Computed values

compound  symmetry  system  theory  remark  result
freestanding ZrO2 membrane with (010) faces and 6 cation layers, derived from the polar oIII polymorph (Pca2_1)  -  c-axis polarization, 3 H2O added to each side of the slab, in-plane cell area 27 Å²  LDA on r2SCAN+rVV10 geometries  the same calculation in r2SCAN+rVV10 missed its lab check; the bare film is only metastable  energy change from the bare film (per H2O taken up, negative if favorable) -1.646 eV
Ge in the Σ5 (001) twist grain boundary of FCC Ir  -  1 solute atom per 0.74 nm²  DFT (PBEsol)  only its sign in r2SCAN was checked against measurements  Rice-Wang change in the work of separation per solute atom (negative if embrittling) (solute at its most stable site on either fracture surface) -1.81 eV
Si substituting for Mo at the coincidence interface of tetragonal MoSi2(110) with Ta-terminated WC-type TaN(0001)  -  substituting for Mo 0.9 Å from the interface plane, one antisite atom per 0.71 nm², matched at 4:9 surface cells, rotated by 0.1°, TaN strained by 2.8% and 2.5%  r2SCAN meta-GGA  not checked against measurements; an idealized interface, with no sites tried inside the TaN  segregation energy from a substitutional site in bulk MoSi2 (negative if bound) -1.92 eV
Ir atom inserted into amorphous Al2SiO5  -  +1 charge state, Fermi level at the middle of the gap, averaged over supercells using the most stable site in each  HSE06 on r2SCAN geometries  not checked against measurements; a learned potential made the glass  solution energy (against a free Ir atom) -2.79 eV
2H-AlN  -  Zr-for-Al substitution, charge 0, spin 1/2, about Cs symmetry, nucleus: N with 3 Al at 1.87 Å and 1 Zr at 2.22 Å, 2.22 Å from the atom with the most spin  HSE06 hybrid DFT  -  principal ¹⁴N hyperfine value (smallest in size) 0.43 MHz; principal ¹⁴N hyperfine value (middle in size) -4.17 MHz; principal ¹⁴N hyperfine value (largest in size) -4.47 MHz; core-polarization part of the isotropic ¹⁴N hyperfine coupling -0.56 MHz
polar orthorhombic (Pca21) ZrO2 with In on 6.25% of the cation sites and compensating vacancies on 1.56% of the O sites  -  (001) thin film, in-plane biaxial strain 0%, one Zr30In2O63 quasirandom supercell, homogeneous ferroelectric switching with the path passing through the tetragonal polymorph  DFT-LDA  the same calculation in r2SCAN+rVV10 missed its lab check; real films switch at far lower fields  intrinsic coercive field from the path's steepest slope (forward) 8.2 MV/cm; intrinsic coercive field from the path's steepest slope (backward) 8.4 MV/cm
the gas-phase protolysis HfCl2I2 + HI → HfClI3 + HCl  -  -  ωB97X-D3(BJ)  -  Hf-I distance (new bond in the first product) 2.64 Å; Hf-I Mayer bond order (new bond in the first product) 1.24; Hirshfeld charge on the Hf in the first product 0.45 e; H-Cl distance (new bond in the second product) 1.28 Å; H-Cl Mayer bond order (new bond in the second product) 0.99
ZnF2(101) slab  -  reaction Zn* + 2 F* + 2 Hacac(g) → Zn vacancy + Zn(acac)2(g) + 2 HF(g) at a top Zn atom (originally bonded to 5 F), periodic surface cell, 1.32 nm² in area  rev-vdW-DF2//r2SCAN+rVV10  r2SCAN+rVV10 missed its lab check on which materials etch  overall reaction energy per atom removed 2.20 eV
the aqueous cleavage of the Si-N bond of Si(CH3)2(NH2)-NHSiH3 (a cluster model of SiCN) by HF2⁻ with NH4⁺  -  3 further explicit waters, etchant at 1 mol/L, its parts already together, associative path  r2SCAN-D4/SMD//B3LYP-D4  this method missed its lab check; in ωB97M-V/SMD it lies below a neighboring minimum, so is no barrier from that side  Gibbs energy of the second transition state relative to the separated reactants (H transfer, 25 °C) -2.1 kJ/mol
F on O's site in amorphous Ga-Zn oxide (Ga:Zn = 1:1)  -  at an O site originally bonded to Ga at 1.88 Å, Ga at 1.88 Å, Ga at 1.97 Å  HSE06 (relaxed in HSE06)  a learned potential made the glass; not checked against measurements; one site in one model  Fermi level, counted upwards from the conduction band minimum, at which the ion takes two electrons and parts into a neutral O vacancy and a distant ion (charge +1) -0.01 eV
adsorbate-free Si(100) with buckled Si-Si dimers in a p(2×2) arrangement  -  C atom (bonded to N and 3 C; C-N 1.48 Å, C-C 1.52 to 1.53 Å) of intact adsorbed SiH2(NHtBu)2, coverage 0.42 × 10¹⁴ cm⁻²  PBEsol ΔSCF on r2SCAN+rVV10 geometries  not checked against measurements; at best metastable, as a reacted form is lower  core-level C 1s binding-energy shift (relative to C bonded to N and 3 C in gaseous SiH2(NHtBu)2) -0.13 eV
gaseous ScCl3(thf)  -  name: trichloro(tetrahydrofuran)scandium  binary-encounter-Bethe (BEB) theory on G0W0 levels//ωB97X-D3(BJ)  not checked against measurements  electron-impact ionization rate coefficient (Maxwellian electrons, kT = 2 eV) 4.9e-16 m³/s; electron-impact ionization rate coefficient (Maxwellian electrons, kT = 3 eV) 4.7e-15 m³/s; electron-impact ionization rate coefficient (Maxwellian electrons, kT = 5 eV) 3.3e-14 m³/s; electron-impact ionization rate coefficient (Maxwellian electrons, kT = 10 eV) 1.8e-13 m³/s
clean (111) surface of platinum  -  surface Pt atom (bonded to 9 Pt, and to N and 3 Si of the adsorbate; 0.1 Å below the adsorbate-free surface's top heavy atom) beside reacted trisilylamine (split into H3NSi3 (on Pt) and 6 × H (on Pt)), coverage 0.94 × 10¹⁴ cm⁻²  r2SCAN ΔSCF on r2SCAN+rVV10 geometries  its lab check passed, but had no case like this; other products may be lower  core-level Pt 4f7/2 binding energy (from the Fermi level, calibrated to one measured line) 71.35 eV; core-level Pt 4f7/2 binding-energy shift (relative to the substrate's own line) 0.29 eV; initial-state part of the Pt 4f7/2 shift (relative to the substrate's own line) 0.15 eV; final-state (screening) part of the Pt 4f7/2 shift (relative to the substrate's own line) 0.14 eV
CoSi2(111) (Si/Co/Si trilayer termination) + 8.2 S/nm² (adsorbed on the bare surface)  -  removal of one surface atom as Co(g), periodic surface cell, 1.10 nm² in area  rev-vdW-DF2//r2SCAN+rVV10  not checked against measurements; a rebuilt layer, which a real surface needn't reach; an upper bound  removal energy (at the easiest site found, with any ligands taken from the surface) 6.40 eV
amorphous oxide with a metal composition of In:Ga:Zn = 2:1:2  -  O atom (bonded to 1 In and 2 Ga; 2.66 Å from the defect) at interstitial H (charge -1; as H on metal; nearest metals Ga at 1.6 Å, Ga at 1.9 Å, Zn at 3.1 Å, In at 3.1 Å and Ga at 3.4 Å)  r2SCAN meta-GGA  such values missed their lab check; a learned potential made the glass; usually not the lowest form at this charge; includes a lasting rearrangement of the glass  quadrupole coupling C_Q of ¹⁷O 4.91 MHz; field-gradient asymmetry η 0.45
hafnon (HfSiO4)  -  F-for-O substitution next to an Al-for-Si substitution, charge -1, spin 1/2, about Cs symmetry, nucleus: Si with 4 O at 1.60 to 1.63 Å, 3.6 Å from the atom with the most spin  PBEsol on HSE06 geometries  this charge is never the stable one  net spin on the atom (in its Voronoi cell) 0.011 electrons
amorphous ternary oxide containing indium and zinc in a mole ratio of 1 to 3  -  O atom (neighbours Zn at 1.94 Å (which has 4 O), Zn at 2.00 Å (3 O), Zn at 2.00 Å (4 O), Zn at 2.13 Å (4 O); 2.59 Å from the defect) at an O vacancy (charge 0; the missing O was bonded to 4 Zn; nearest metals Zn at 1.6 Å, Zn at 1.8 Å, Zn at 1.9 Å, Zn at 2.1 Å and Zn at 3.5 Å), smeared by 1 eV, energy axis anchored to the peak position measured for ZnO  r2SCAN with half a core hole  such values missed their lab check; a learned potential made the glass  onset of the O K-edge absorption (where the cross-section reaches 0.25 Mb) 531.27 eV; centroid of the O K-edge absorption (over 528 to 548 eV) 538.63 eV; peak energy of the O K-edge absorption (1st of 4 peaks) 535.0 eV; peak energy of the O K-edge absorption (2nd of 4 peaks) 537.8 eV; peak energy of the O K-edge absorption (3rd of 4 peaks) 542.1 eV; peak energy of the O K-edge absorption (4th of 4 peaks) 546.8 eV
Si-O bond cleavage of SiH3-OH by aqueous OH⁻  -  3 additional explicit water molecules, 1 M etchant, associative mechanism  ωB97M-V/SMD//B3LYP-D4  this method missed its lab check  electronic energy of the reactant complex relative to the separated reactants -73.3 kJ/mol; electronic energy of the first transition state relative to the separated reactants (Si-O forms) -24.9 kJ/mol; electronic energy of the intermediate relative to the separated reactants (adduct) -55.8 kJ/mol; electronic energy of the second transition state relative to the separated reactants (Si-O breaks) -22.9 kJ/mol; electronic energy of the product complex relative to the separated reactants -70.8 kJ/mol
titanium silicide TiSi  Pnma, #62  Fe diffusing by the vacancy mechanism, replacing titanium, paired with a titanium vacancy, with b < c < a  r2SCAN meta-GGA  not checked against measurements  solute-vacancy binding energy (positive if they attract) 0.28 eV
gaseous SnCl2(NEt2)  -  name: dichloro(diethylamido)tin  binary-encounter-Bethe (BEB) theory on G0W0 levels//ωB97X-D3(BJ)  this method missed its lab check  peak total electron-impact ionization cross section 25.4 Å²
oxygen vacancy with an added hydrogen atom near the interface of orthorhombic Hf0.5Zr0.5O2(100) deposited on amorphous SiO2  -  5.9 Å from interface 1, on the orthorhombic Hf0.5Zr0.5O2 side  TASK  one site in one model; shallow levels aren't counted; the passivant doesn't stay bonded at the defect; a nearby site is lower; a lower state of another sort isn't counted; its depth differs with its charge  stable charge with the Fermi level at the VBM of orthorhombic Hf0.5Zr0.5O2 3 e; stable charge with the Fermi level at the CBM of orthorhombic Hf0.5Zr0.5O2 -1 e
amorphous ternary oxide containing indium and gallium in a mole ratio of 2 to 1  -  O atom (bonded to 4 In; 2.41 Å from the defect) at interstitial H (charge +1; as a hydroxyl; nearest metals In at 2.4 Å, In at 2.4 Å, In at 2.7 Å, Ga at 2.7 Å and Ga at 2.9 Å)  HSE06 on r2SCAN geometries  such values missed their lab check; a learned potential made the glass  quadrupole coupling C_Q of ¹⁷O 2.19 MHz
gas-phase conversion of Mo(CH2CHCH2)4 to Mo(CH2CHCH2)3I via protonolysis by HI with release of CH3CHCH2  -  -  PBE0-D3(BJ)//ωB97X-D3(BJ)  the same calculation in ωB97M-V missed its lab check on transition metals' reaction enthalpies  reaction enthalpy at 298 K -80.5 kJ/mol
shorted MIM structure with HfN(001) plates and a (001)-oriented Pca2_1 Hf0.5Zr0.5O2 insulator  -  film thickness 8 cation planes, ordered cation arrangement, misfit strain taken up by rock-salt HfN, sharp interfaces, no domain walls, P measured from cubic fluorite  r2SCAN+rVV10  not checked against measurements; the film became distorted at an interface  out-of-plane polarization in the film's middle as a share of the bulk's 83 %